Calculated properties

- an adlayer of AlF on Al/Ir-terminated IrAl(110), 1.02 nm² cell: rev-vdW-DF2 (remark: not checked against measurements) average E_ads at 11.7 adsorbates/nm², negative for exothermic adsorption -2.59 eV
- the reaction RuCl2(CO)* → RuCl2* + CO* on Ru(0001): rev-vdW-DF2 ruthenium-carbon distance in the activated complex (bond being broken) 2.41 Å, magnitude of the TS imaginary frequency with the slab atoms held fixed 120 cm-1, net Bader charge of the adsorbate at the transition state -0.75 e, ΔE_ZPE‡ for the forward reaction 0.01 eV
- S substituting for Al at the Σ11 (113)[1-10] symmetric tilt grain boundary in L12 Al3Sc, substituting on the most open Al site, one solute atom per 1.11 nm²: r2SCAN (remark: not checked against measurements) bulk-to-segregation-site energy difference for the solute, substitutional in bulk Al3Sc as reference (negative = exothermic segregation) -1.01 eV
- homogeneous gas-phase Ta((CH3)3CN)(N(CH3)2)3 + N2H4 reaction producing Ta((CH3)3CNH)(N(CH3)2)3(NH2NH): PW6B95-D3(BJ)//ωB97X-D3(BJ) (remark: not checked against measurements) enthalpy of the singlet transition state relative to the separated reactants at 298 K 56.7 kJ/mol
- amorphous ternary oxide containing indium and zinc in a mole ratio of 1 to 5, Zn atom (bonded to 4 O; 3.00 Å from the defect) at interstitial H (charge -1; as H on metal; nearest metals Zn at 1.7 Å, Zn at 1.7 Å, In at 2.7 Å, In at 3.0 Å and Zn at 3.0 Å): r2SCAN (remark: not checked against measurements; a learned potential made the glass; usually not the lowest form at this charge; without the cell's charged background, about 0.2 eV higher per unit of positive charge; with the core hole its sign may differ) initial-state Zn 1s core-level shift (CLS) from the mean Zn binding energy in the defect-free film -0.47 eV, initial-state contribution to the Zn 1s binding energy shift, referenced to the same atom with no defect present -0.06 eV
- the aqueous cleavage of the Ge-H bond of GeH2(SiH3)-H (a cluster model of SiGe) by HF2⁻, 3 further explicit waters, etchant at 1 mol/L, direct path with no adduct: LC-ωPBE-D3(BJ)/SMD//B3LYP-D4 (remark: this method missed its lab check; the change with temperature is unreliable; ωB97M-V's barriers for Ge and SiGe are far above those from measured etch rates) lg(k/s⁻¹) per bond from Eyring theory at 80 °C and c(etchant) = 1 mol/L -8.5
- the gas-phase reaction In(NiPr2)3 → In(NiPr2)2 + NiPr2: PBE0-D3(BJ) (remark: not checked against measurements) bond dissociation enthalpy at 298 K 203.6 kJ/mol, ΔS_rxn at 298 K and 1 bar 216 J/(mol K)
- monoclinic HfO2 [P21/c], F_{O}–N_{O} pair, charge -1, spin 1/2, on the O site with 4 Hf at a mean 2.20 Å and the O site with 3 Hf at a mean 2.08 Å, about C1 symmetry, nucleus: Hf with 7 O at 2.04 to 2.24 Å, 3.53 Å from the atom with the most spin: r²SCAN on HSE06 geometries (remark: hardly checked against measurements for such a metal; the orbital term is left out, and may be large; the isotropic part lacks core polarization) isotropic hyperfine coupling constant of ¹⁷⁷Hf 8.83 MHz, dipolar ¹⁷⁷Hf hyperfine coupling constant T (A∥ = a_iso + 2T) -0.34 MHz
- a Ga vacancy near the interface of pseudomorphic Al0.5Ga0.5N on GaN(0001), 6.0 Å into the Al0.5Ga0.5N from interface 2, the N face, (000-1), of GaN against Al0.5Ga0.5N, at a site bonded to 4 N: HSE06 (remark: one site in one model; a broken-symmetry spin state) net spin polarization N↑ − N↓ in charge state +1 0.00 μ_B, shortest N-N distance across the vacancy in charge state +1 3.57 Å, largest Hirshfeld atomic magnetic moment, on N, in charge state +1 0.74 μ_B
- the aqueous conversion of [TaO(C2H4NO2)(OH)2(H2O)] (octahedral, singlet, ligand bound by 1 amine N and 1 carboxyl O) to [Ta(C2H4NO2)(OH)4] (octahedral, singlet, ligand bound by 1 amine N and 1 carboxyl O), balanced by liquid water; ligand, in any protonation state: glycinate: ωB97M-V/SMD//B3LYP-D4 with 12 explicit outer waters and a learned potential's vibrations (remark: not checked against measurements; unsure by about 10 kJ/mol) standard free energy change ΔG° at 25 °C 14.0 kJ/mol
- breaking of the In-Sb bond in a cluster model of InSb, InCl2(H2O)-SbH2, on reaction with HCl in the aqueous phase, etchant conc. 1 M, its parts pre-associated, 3 added explicit waters, alternate to the lowest path located, metal takes up the entering group first: ωB97M-V/C-PCM//B3LYP-D4 (remark: this method missed its lab check; the metal has fewer neighbors than in many solids, so may react far more easily than its film; the metal may hold too few waters; ωB97M-V's barriers on metals are below measured ones) ΔG‡ at 25 °C (maximum rise in G from the reactants or any prior minimum) 105.7 kJ/mol
- β-Si3N4 [P63/m], Fe on Si's site, net spin 4 μB at charge 0 and 5 μB at charge -1: DD-r²SCAN (remark: the spin is unsure; may be a broken-symmetry spin state) (0/-1) defect level above the top of the valence band 1.26 eV, (0/-1) defect level below the bottom of the conduction band 5.69 eV